Compound, Symmetry, Functional, Remark, net spin moment [μB/atom]
Pb3NdAlTi3O12, "Cm, #8", r²SCAN, 4f moments left out, 0.0